amorphous InGaZnO₄ quenched at 3 K/ps, In atom (bonded to 6 O at 2.07 to 2.25 Å), quenched structure 2, no defects by r2SCAN (remark: such values missed their lab check, which had only other elements; a learned potential made the glass) => nuclear quadrupole interaction constant C_Q(¹¹⁵In) -139 MHz, quadrupolar asymmetry parameter η_Q 0.89